Computed values

AsF5 (arsenic(V) fluoride) (I4/m, no. 87), under an applied pressure of 1 GPa
functional: PBE+D3(BJ)
lattice constant a: 6.319 Å
lattice constant c: 3.848 Å
density: 3.672 g/cm³
mean distance to the nearest neighbour: 1.759 Å
shortest distance from F to its first shell of neighbours: 1.726 Å
longest distance from F to its first shell of neighbours: 1.924 Å